{"compound": "reaction Ir(C2H4)2(acac)* → Ir(C2H4)(acac)* + C2H4* on Ir(100)", "system": "acac: acetylacetonate", "method": "RPBE//rev-vdW-DF2", "remark": "it probably has a faster way to split", "intrinsic activation energy of the surface step, from the adsorbed reactant [eV]": 0.16, "apparent activation energy relative to the gas-phase reactant [eV]": -0.51}
{"compound": "surface reaction CHCCHC_ads → CHCCH_ads + C_ads over Rh(100)", "method": "r2SCAN+rVV10//rev-vdW-DF2", "remark": "the same calculation in rev-vdW-DF2 missed its lab check", "intrinsic activation energy of the surface step, from the adsorbed reactant [eV]": 0.79}
{"compound": "reaction HfCp(NH)Cl* → HfCpNCl* + H* on Hf/N-terminated HfN(100)", "method": "r2SCAN+rVV10//rev-vdW-DF2", "remark": "the same calculation in rev-vdW-DF2 missed its lab check; the barrier may be too low, as DFT didn't follow the whole path", "intrinsic activation energy of the surface step, from the adsorbed reactant [eV]": 1.48}
{"compound": "the reaction Ru(dmbd)(CO)3* → Ru(CO)3* + dmbd* on Al-terminated RuAl(100) precovered with 1.2 dmbd per nm²", "system": "1.61 nm² cell, dmbd: 2,3-dimethylbutadiene", "method": "RPBE//rev-vdW-DF2", "remark": "the reactant is unbound in this method, so this means little", "intrinsic activation energy of the surface step, from the adsorbed reactant [eV]": 0.62}